Relaxed structures from a DFT study of interstitial Si at the C core of the 90° Shockley partial in SiC (F-43m)

They can include metastable forms and reference structures, such as a clean host or a free molecule. Learned potentials proposed many of the starting structures, and made any amorphous part.

The defect in the perfect supercell (C288Si289, charge +2), relaxed in r2SCAN:
577
Lattice="16.0065 -15.0911 0 16.0065 15.0911 0 0 0 12.3218" pbc="T T T"
Si 16.013 -15.081 0.003
C 16.006 -13.201 0
Si 17.785 -12.573 0
C 12.448 -10.687 0
C 17.782 -10.689 -0.001
Si 14.226 -10.058 0
Si 19.557 -10.062 -0.001
C 8.892 -8.173 0.001
C 14.226 -8.174 0
Si 10.671 -7.544 0
Si 16.002 -7.545 -0.001
Si 21.329 -7.546 0
C 10.671 -5.659 0
C 16.004 -5.659 -0.001
C 21.328 -5.659 0.001
Si 7.118 -5.03 0
Si 12.449 -5.032 -0.001
Si 17.779 -5.03 -0.001
Si 23.085 -5.024 0.013
C 7.114 -3.144 0
C 12.449 -3.145 -0.001
C 17.783 -3.144 -0.001
C 23.116 -3.141 0
C 28.456 -3.095 0.009
Si 3.563 -2.513 0.001
Si 8.894 -2.518 0
Si 14.227 -2.519 -0.001
Si 19.557 -2.514 0
Si 24.881 -2.483 0.016
C 3.556 -0.629 0
C 8.892 -0.629 -0.001
C 14.228 -0.63 -0.001
C 19.562 -0.629 -0.001
C 24.894 -0.616 0.004
C 30.237 -0.618 0.002
Si 5.336 -0.003 0
Si 10.671 -0.008 -0.001
Si 16.007 -0.006 0
Si 21.338 0.004 0.001
Si 26.673 0.013 0.004
C 5.332 1.884 -0.001
C 16.009 1.883 0
C 21.341 1.888 0.001
C 26.676 1.891 0.001
Si 7.107 2.505 0
Si 12.453 2.498 -0.001
Si 17.789 2.51 0
Si 23.119 2.52 0.001
Si 28.455 2.523 0.002
C 12.456 4.408 0
C 17.787 4.4 0.001
C 23.12 4.403 0.001
Si 8.877 5 0.006
Si 14.249 4.993 0.008
Si 19.57 5.029 0.001
Si 24.899 5.034 0.001
C 8.848 6.901 0.005
C 14.255 6.899 0.024
C 19.568 6.916 0.002
Si 16.05 7.539 0.011
Si 21.349 7.546 0.001
C 16.003 9.425 0.003
C 21.343 9.432 0.001
Si 17.803 10.063 0.001
C 17.784 11.947 0.001
Si 14.251 12.602 0.009
Si 10.593 7.391 0.128
Si 12.567 10.187 0.135
Si 15.117 -12.57 1.541
C 15.115 -10.688 1.54
C 20.449 -10.69 1.539
Si 11.559 -10.057 1.541
Si 16.892 -10.059 1.54
C 11.559 -8.173 1.54
C 16.892 -8.174 1.539
C 22.219 -8.177 1.542
Si 8.005 -7.544 1.541
Si 13.337 -7.544 1.54
Si 18.666 -7.545 1.54
C 8.004 -5.658 1.54
C 13.337 -5.659 1.54
C 18.669 -5.66 1.54
C 24.016 -5.663 1.528
Si 9.783 -5.031 1.54
Si 15.114 -5.031 1.539
Si 20.438 -5.027 1.542
C 4.447 -3.144 1.541
C 9.781 -3.144 1.54
C 15.116 -3.145 1.539
C 20.449 -3.143 1.54
C 25.793 -3.146 1.53
Si 6.228 -2.516 1.54
Si 11.56 -2.519 1.539
Si 16.892 -2.517 1.54
Si 22.219 -2.507 1.543
C 0.89 -0.626 1.541
C 6.224 -0.629 1.54
C 11.56 -0.63 1.539
C 16.895 -0.631 1.54
C 22.229 -0.626 1.541
C 27.564 -0.615 1.545
Si 2.671 0.003 1.541
Si 8.002 -0.005 1.54
Si 13.338 -0.007 1.539
Si 18.672 -0.001 1.54
Si 24.001 0.012 1.544
Si 29.347 0.014 1.546
C 2.666 1.887 1.54
C 8.001 1.884 1.539
C 13.339 1.886 1.54
C 18.675 1.886 1.541
C 24.008 1.891 1.542
C 29.344 1.891 1.541
Si 4.443 2.513 1.54
Si 9.778 2.502 1.543
Si 15.122 2.503 1.542
Si 20.453 2.516 1.541
Si 25.786 2.523 1.542
C 9.78 4.397 1.541
C 15.124 4.394 1.546
C 20.454 4.402 1.541
C 25.787 4.405 1.541
Si 6.214 5.024 1.543
Si 16.906 5.024 1.545
Si 22.233 5.032 1.541
C 16.906 6.914 1.548
C 22.233 6.918 1.542
Si 18.688 7.545 1.544
C 18.676 9.432 1.542
Si 20.46 10.063 1.541
C 15.121 11.951 1.544
Si 16.907 12.584 1.546
Si 23.976 -7.549 1.556
Si 25.76 -5.008 1.579
Si 27.558 -2.482 1.559
Si 11.559 4.998 1.552
C 11.575 6.9 1.577
Si 13.351 7.539 1.565
C 13.362 9.424 1.58
Si 15.148 10.072 1.555
C 16.005 -13.203 3.081
Si 17.784 -12.574 3.081
C 12.448 -10.687 3.081
C 17.782 -10.689 3.08
Si 14.226 -10.058 3.081
Si 19.558 -10.061 3.08
C 8.892 -8.173 3.081
C 14.226 -8.174 3.08
C 19.557 -8.174 3.079
Si 10.671 -7.544 3.081
Si 16.002 -7.545 3.079
Si 21.328 -7.547 3.082
C 10.67 -5.659 3.08
C 16.004 -5.659 3.08
C 21.343 -5.659 3.076
Si 7.117 -5.03 3.081
Si 12.448 -5.032 3.08
Si 17.779 -5.03 3.08
Si 23.114 -5.023 3.083
C 7.114 -3.144 3.08
C 12.449 -3.145 3.079
C 17.783 -3.145 3.079
C 23.118 -3.143 3.078
C 28.456 -3.141 3.082
Si 3.563 -2.513 3.082
Si 8.893 -2.518 3.08
Si 14.227 -2.519 3.079
Si 19.558 -2.513 3.08
Si 24.89 -2.511 3.085
C 3.557 -0.628 3.081
C 8.892 -0.63 3.08
C 14.228 -0.63 3.079
C 19.562 -0.629 3.08
C 24.899 -0.629 3.079
C 30.234 -0.626 3.082
Si 0.003 0.005 3.082
Si 5.336 -0.001 3.081
Si 10.671 -0.007 3.08
Si 16.007 -0.006 3.08
Si 21.337 0.003 3.081
Si 26.674 0.014 3.086
C 5.334 1.886 3.08
C 10.672 1.883 3.08
C 16.008 1.883 3.081
C 21.341 1.887 3.081
C 26.675 1.892 3.082
Si 7.111 2.51 3.08
Si 12.451 2.501 3.083
Si 17.788 2.511 3.081
Si 23.119 2.52 3.082
Si 28.454 2.522 3.082
C 7.111 4.401 3.079
C 12.454 4.394 3.084
C 17.789 4.399 3.082
C 23.12 4.404 3.082
Si 8.885 5.02 3.083
Si 14.237 5.019 3.085
Si 19.569 5.029 3.082
Si 24.899 5.034 3.081
C 8.89 6.916 3.078
C 14.236 6.912 3.084
C 19.567 6.916 3.083
Si 10.666 7.542 3.105
Si 16.021 7.542 3.086
Si 21.348 7.546 3.082
C 10.676 9.429 3.07
C 16.016 9.431 3.087
C 21.344 9.432 3.081
Si 12.452 10.067 3.105
Si 17.8 10.064 3.086
C 17.788 11.948 3.082
Si 14.235 12.587 3.086
Si 15.116 -12.572 4.621
C 15.115 -10.688 4.62
C 20.449 -10.69 4.619
Si 11.559 -10.057 4.621
Si 16.892 -10.059 4.62
C 11.559 -8.173 4.621
C 16.892 -8.174 4.62
C 22.226 -8.175 4.618
Si 8.006 -7.544 4.621
Si 13.336 -7.545 4.62
Si 18.665 -7.545 4.619
Si 23.994 -7.547 4.618
C 8.003 -5.658 4.621
C 13.337 -5.659 4.62
C 18.673 -5.659 4.618
C 24.008 -5.661 4.618
Si 9.782 -5.031 4.621
Si 15.114 -5.031 4.62
Si 20.445 -5.027 4.618
Si 25.772 -5.02 4.615
C 4.448 -3.143 4.621
C 9.781 -3.144 4.62
C 15.115 -3.145 4.62
C 20.451 -3.144 4.619
C 25.789 -3.143 4.62
Si 6.228 -2.516 4.621
Si 11.56 -2.519 4.62
Si 16.892 -2.517 4.619
Si 22.222 -2.51 4.619
Si 27.563 -2.5 4.622
C 0.889 -0.627 4.621
C 6.225 -0.629 4.62
C 11.56 -0.631 4.62
C 16.895 -0.631 4.62
C 22.23 -0.628 4.62
C 27.565 -0.623 4.621
Si 2.67 0.002 4.621
Si 8.003 -0.004 4.62
Si 13.339 -0.008 4.619
Si 18.672 -0.001 4.62
Si 24.004 0.005 4.621
Si 29.345 0.009 4.621
C 2.667 1.887 4.62
C 8.002 1.885 4.62
C 13.341 1.88 4.62
C 18.675 1.885 4.621
C 24.009 1.887 4.621
C 29.344 1.889 4.621
Si 4.444 2.514 4.62
Si 9.779 2.506 4.618
Si 15.12 2.507 4.621
Si 20.453 2.516 4.621
Si 25.785 2.523 4.621
C 9.781 4.398 4.618
C 15.121 4.398 4.622
C 20.454 4.402 4.622
C 25.787 4.405 4.621
Si 6.216 5.027 4.618
Si 11.557 5.018 4.622
Si 16.902 5.026 4.621
Si 22.233 5.033 4.622
C 11.563 6.912 4.621
C 16.9 6.915 4.623
C 22.233 6.918 4.622
Si 13.342 7.542 4.619
Si 18.683 7.545 4.623
C 13.344 9.43 4.623
C 18.68 9.432 4.622
Si 15.128 10.068 4.624
Si 20.461 10.062 4.622
C 15.12 11.949 4.621
Si 16.903 12.581 4.621
Si 10.657 7.535 6.133
Si 12.453 10.076 6.137
Si 16.009 -15.085 6.16
C 16.005 -13.203 6.161
Si 17.784 -12.574 6.16
C 12.448 -10.687 6.161
C 17.782 -10.689 6.16
Si 14.226 -10.058 6.16
Si 19.557 -10.062 6.159
C 8.892 -8.173 6.161
C 14.226 -8.174 6.16
C 19.558 -8.175 6.158
Si 10.671 -7.544 6.161
Si 16.002 -7.545 6.16
Si 21.328 -7.546 6.155
C 10.67 -5.659 6.161
C 16.004 -5.659 6.159
C 21.339 -5.659 6.159
Si 7.117 -5.03 6.162
Si 12.448 -5.032 6.16
Si 17.779 -5.03 6.158
Si 23.108 -5.028 6.151
C 7.114 -3.144 6.161
C 12.449 -3.145 6.16
C 17.783 -3.145 6.159
C 23.12 -3.144 6.161
C 28.456 -3.139 6.159
Si 3.563 -2.513 6.161
Si 8.893 -2.518 6.16
Si 14.226 -2.519 6.16
Si 19.557 -2.514 6.159
Si 24.892 -2.505 6.154
C 3.557 -0.628 6.161
C 8.892 -0.63 6.16
C 14.228 -0.63 6.16
C 19.562 -0.629 6.16
C 24.898 -0.627 6.163
C 30.234 -0.626 6.162
Si 5.336 -0.001 6.16
Si 10.67 -0.008 6.159
Si 16.007 -0.006 6.16
Si 21.338 0.003 6.16
Si 26.673 0.012 6.158
C 5.334 1.886 6.16
C 10.671 1.883 6.159
C 16.009 1.882 6.159
C 21.341 1.887 6.161
C 26.675 1.891 6.161
Si 7.11 2.509 6.158
Si 12.452 2.5 6.157
Si 17.788 2.511 6.16
Si 23.119 2.519 6.16
Si 28.455 2.522 6.161
C 7.111 4.4 6.159
C 12.455 4.392 6.156
C 17.787 4.399 6.161
C 23.12 4.403 6.161
Si 8.886 5.021 6.154
Si 14.234 5.019 6.157
Si 19.569 5.029 6.161
Si 24.899 5.034 6.161
C 8.887 6.914 6.155
C 14.229 6.914 6.163
C 19.568 6.916 6.161
Si 16.018 7.543 6.159
Si 21.348 7.546 6.162
C 10.673 9.428 6.17
C 16.016 9.429 6.159
C 21.343 9.432 6.163
Si 17.799 10.063 6.159
C 17.787 11.948 6.161
Si 14.234 12.584 6.156
Si 15.117 -12.571 7.7
C 15.115 -10.688 7.701
C 20.448 -10.691 7.699
Si 11.559 -10.057 7.701
Si 16.892 -10.059 7.7
C 11.559 -8.173 7.701
C 16.892 -8.174 7.7
C 22.217 -8.177 7.696
Si 23.974 -7.551 7.672
Si 8.005 -7.544 7.702
Si 13.337 -7.545 7.701
Si 18.665 -7.545 7.698
C 8.004 -5.659 7.702
C 13.337 -5.659 7.7
C 18.668 -5.66 7.698
C 24.008 -5.666 7.705
Si 9.783 -5.031 7.701
Si 15.114 -5.032 7.7
Si 20.438 -5.027 7.695
Si 25.749 -5.002 7.666
C 4.447 -3.144 7.702
C 9.781 -3.144 7.701
C 15.116 -3.145 7.7
C 20.449 -3.144 7.698
C 25.793 -3.141 7.708
Si 6.227 -2.516 7.701
Si 11.56 -2.519 7.7
Si 16.892 -2.517 7.7
Si 22.218 -2.507 7.696
Si 27.56 -2.483 7.676
C 0.89 -0.626 7.701
C 6.224 -0.63 7.701
C 11.56 -0.63 7.7
C 16.895 -0.631 7.7
C 22.229 -0.626 7.7
C 27.565 -0.617 7.7
Si 2.671 0.002 7.7
Si 8.002 -0.006 7.699
Si 13.338 -0.008 7.701
Si 18.672 -0.001 7.7
Si 24.001 0.012 7.697
Si 29.347 0.014 7.699
C 2.666 1.887 7.701
C 8.001 1.883 7.699
C 13.339 1.885 7.701
C 18.675 1.885 7.701
C 24.008 1.891 7.7
C 29.344 1.891 7.701
Si 4.443 2.513 7.699
Si 9.777 2.5 7.697
Si 15.121 2.502 7.697
Si 20.453 2.516 7.701
Si 25.786 2.523 7.701
C 9.778 4.395 7.697
C 15.122 4.392 7.695
C 20.454 4.401 7.701
C 25.787 4.405 7.702
Si 6.213 5.024 7.696
Si 11.557 4.993 7.681
Si 16.905 5.023 7.7
Si 22.233 5.032 7.701
C 11.569 6.895 7.665
C 16.905 6.914 7.697
C 22.233 6.917 7.702
Si 13.345 7.54 7.695
Si 18.687 7.545 7.699
C 13.361 9.428 7.667
C 18.674 9.431 7.704
Si 15.149 10.074 7.684
Si 20.459 10.062 7.703
C 15.121 11.951 7.7
Si 16.907 12.584 7.7
Si 10.598 7.426 9.103
Si 12.533 10.168 9.101
C 16.006 -13.202 9.242
Si 17.785 -12.573 9.241
C 12.448 -10.687 9.242
C 17.782 -10.689 9.24
Si 14.226 -10.058 9.241
Si 19.557 -10.062 9.239
C 8.892 -8.173 9.242
C 14.226 -8.174 9.241
C 19.557 -8.175 9.239
Si 10.671 -7.544 9.242
Si 16.002 -7.545 9.24
Si 21.326 -7.548 9.235
C 10.671 -5.659 9.241
C 16.004 -5.659 9.24
C 21.329 -5.66 9.236
Si 7.118 -5.03 9.242
Si 12.449 -5.032 9.241
Si 17.778 -5.031 9.239
Si 23.088 -5.019 9.225
C 7.114 -3.144 9.241
C 12.449 -3.145 9.241
C 17.783 -3.145 9.24
C 23.114 -3.14 9.239
C 28.459 -3.106 9.235
Si 3.564 -2.514 9.242
Si 8.893 -2.518 9.241
Si 14.227 -2.519 9.24
Si 19.557 -2.514 9.239
Si 24.877 -2.489 9.227
C 3.556 -0.629 9.242
C 8.892 -0.629 9.241
C 14.228 -0.631 9.241
C 19.562 -0.629 9.241
C 24.895 -0.618 9.239
C 30.236 -0.618 9.242
Si 0.006 0.009 9.241
Si 5.335 -0.003 9.241
Si 10.671 -0.009 9.24
Si 16.007 -0.007 9.24
Si 21.337 0.003 9.24
Si 26.674 0.016 9.239
C 5.332 1.884 9.24
C 10.671 1.885 9.239
C 16.008 1.883 9.24
C 21.342 1.887 9.242
C 26.675 1.892 9.242
Si 7.108 2.505 9.239
Si 12.45 2.497 9.24
Si 17.789 2.51 9.241
Si 23.119 2.52 9.241
Si 28.455 2.522 9.241
C 7.104 4.395 9.239
C 12.449 4.41 9.243
C 17.788 4.399 9.241
C 23.12 4.404 9.242
Si 8.872 4.994 9.228
Si 14.249 4.993 9.233
Si 19.57 5.028 9.242
Si 24.899 5.034 9.242
C 8.857 6.9 9.229
C 14.258 6.894 9.216
C 19.567 6.916 9.242
Si 16.047 7.537 9.234
Si 21.349 7.546 9.242
C 15.995 9.428 9.247
C 21.343 9.432 9.242
Si 17.8 10.065 9.244
C 17.785 11.947 9.242
Si 14.255 12.607 9.234
C 10.681 9.425 9.285
Si 25.607 -4.904 10.748
Si 15.118 -12.57 10.782
C 15.115 -10.687 10.781
C 20.447 -10.691 10.78
Si 11.559 -10.057 10.782
Si 16.892 -10.059 10.781
C 11.559 -8.173 10.782
C 16.892 -8.174 10.781
C 22.221 -8.178 10.777
Si 23.977 -7.551 10.783
Si 8.006 -7.544 10.782
Si 13.337 -7.545 10.781
Si 18.666 -7.545 10.78
C 8.003 -5.659 10.782
C 13.337 -5.659 10.781
C 18.669 -5.66 10.78
C 23.96 -5.666 10.782
Si 9.783 -5.031 10.781
Si 15.114 -5.031 10.781
Si 20.438 -5.027 10.78
C 4.447 -3.144 10.782
C 9.781 -3.144 10.781
C 15.116 -3.145 10.781
C 20.449 -3.143 10.78
C 25.778 -3.095 10.785
Si 6.228 -2.516 10.782
Si 11.56 -2.519 10.781
Si 16.893 -2.517 10.78
Si 22.217 -2.506 10.78
Si 27.562 -2.48 10.787
C 0.887 -0.628 10.783
C 6.224 -0.629 10.781
C 11.56 -0.63 10.781
C 16.895 -0.631 10.781
C 22.229 -0.626 10.781
C 27.566 -0.618 10.781
Si 2.671 0.001 10.782
Si 8.003 -0.005 10.781
Si 13.339 -0.009 10.78
Si 18.672 -0.001 10.781
Si 24.001 0.013 10.782
Si 29.348 0.015 10.782
C 2.665 1.886 10.781
C 8.002 1.887 10.781
C 13.34 1.884 10.78
C 18.675 1.885 10.782
C 24.008 1.891 10.782
C 29.344 1.892 10.783
Si 4.442 2.512 10.781
Si 9.779 2.499 10.778
Si 15.122 2.501 10.782
Si 20.453 2.516 10.782
Si 25.786 2.523 10.782
C 9.777 4.409 10.776
C 15.123 4.394 10.782
C 20.454 4.402 10.782
C 25.787 4.405 10.782
Si 6.212 5.022 10.779
Si 11.554 4.971 10.79
Si 16.908 5.022 10.781
Si 22.233 5.032 10.782
C 16.904 6.914 10.783
C 22.233 6.918 10.782
C 11.553 6.958 10.793
Si 13.496 7.428 10.773
Si 18.69 7.545 10.784
Si 11.573 8.791 10.759
C 13.293 9.425 10.795
C 18.676 9.431 10.783
Si 15.17 10.088 10.795
Si 20.461 10.062 10.782
C 15.108 11.949 10.78
Si 16.909 12.583 10.781
C 19.559 -8.175 12.32
C 10.671 1.887 12.32
C 7.106 4.395 12.32
C 10.708 9.408 12.257
